First-principles data

According to transition-state theory on optB88-vdW//r²SCAN+rVV10 (no better than guessing on published processes), the initial uptake of PCl3 with no inhibitor on bare Si0.5Ge0.5(100), with buckled dimers (p(2×2)) versus amorphous SiO2 with 4.1 OH per nm² (precursor partial pressure 10 Pa) (remark: r2SCAN+rVV10 missed its lab check on sticking probabilities; first steps on ideal surfaces, not a film's selectivity; one patch of a glass that a learned potential made; the slab has a lower form; this approach missed its lab check on selectivity; uptake on bare SiGe may be too high) has a log10 of the uptake rate on bare SiGe over that on SiO2 (400 °C) of 8.8 and a log10 of the uptake rate on bare SiGe over that on SiO2 (500 °C) of 7.9.